Simulation summary

Crystal & Case & Theory & Remark & Energy of the molecular precursor state relative to the gas-phase molecule plus the empty glass [eV] \\
\hline
carbon-doped oxide (SiCOH) with two CH3 for every three Si (amorphous Si27C18O45H54 model) & reaction Si-CH3 + HBr → Si-Br + CH4 of one molecule with one Si-CH3 bond, for one 1.85 Å Si–C bond selected for low transition-state energy, attacked Si coordinated by 3 O and 1 C, leaving C by 3 H and 1 Si, at 110°, 111° and 112° to the breaking bond & r²SCAN+rVV10 & not checked against measurements; the glass is a bond-switching model & -0.35 \\
hydrogenated amorphous silicon carbonitride (SiCN:H) with 39% H (modelled as Si36N22C28H54) & reaction Si-N + HCl → Si-Cl + H-N of one molecule with one Si-N bond, at one 1.77 Å bond picked as typical, with the attacked Si bonded to 1 N and 3 C, and the leaving N to 3 Si at angles of 113° and 119° to the bond & r²SCAN+rVV10 & not checked against measurements; the glass is a bond-switching model & -0.40 \\